Computed values

| Compound | Symmetry | Method | Length of lattice vector a [Å] | Lattice parameter b [Å] | c-axis length [Å] | Conventional unit-cell parameter β [degrees] |
|---|---|---|---|---|---|---|
| C$_4$Nb$_3$Ta | No. 12 | DFT-PBEsol | 10.43 | 3.145 | 5.447 | 100.0 |